First-principles data

Q: What does r2SCAN+rVV10 give for the RbAl6O2N5 (001) surface in No. 115?
A: The surface energy is 0.59 J/m2.

Task: estimate the r²SCAN result for the (10-11) surface of La3As5O12 in R3.
Answer: surface energy 0.58 J/m2

Q: What does HSE06 give for Ba3VSe5 in No. 140?
A: The calculated least direct gap is 1.26 eV and the calculated band gap with spin-orbit coupling is 1.25 eV.

Q: What does r²SCAN give for Cu3Sb in No. 220?
A: The net magnetic moment is 0.00 μB/atom.